Calculated properties

* GaAs, (H_i–V_Ga) defect complex, charge 0, spin 1, about Cs symmetry, nucleus: As with 4 Ga at 2.45 to 2.47 Å, 4.04 Å from the atom with the most spin, mean of 2 alike: r2SCAN on HSE06 geometries (remark: the ground state is unsure) quadrupole coupling eQVzz/h of ⁷⁵As 9.60 MHz, net spin on the atom (in its Voronoi cell) 0.043 electrons
* GaN, (V_N–As_N) defect complex, charge 0, spin 1/2, about Cs symmetry, nucleus: As with 4 Ga at 2.27 to 2.31 Å, part of the defect, 3.56 Å from the atom with the most spin: HSE06 quadrupole coupling eQVzz/h of ⁷⁵As 47.4 MHz, field-gradient asymmetry η 0.34, net spin on the atom (in its Voronoi cell) -0.004 electrons, net s spin on the atom (in its PAW sphere) -0.001 electrons, net p spin on the atom (in its PAW sphere) -0.003 electrons